First-principles data

## interstitial hydrogen in low-density amorphous InGaZnO4 (5.53 g/cm³), sample #6, 168 atoms
HSE06 (relaxed in HSE06) + transition-state theory with r2SCAN prefactors results
remark: a learned potential made the glass; the activation energy is too high, to judge by measurements
log10 diffusion coefficient (cm²/s) of the defect with charge +1 at T = 100 °C: -19.9
log10 diffusion coefficient (cm²/s) of the defect with charge +1 at T = 200 °C: -16.3
log10 diffusion coefficient (cm²/s) of the defect with charge +1 at T = 300 °C: -14.0
log10 diffusion coefficient (cm²/s) of the defect with charge +1 at T = 400 °C: -12.4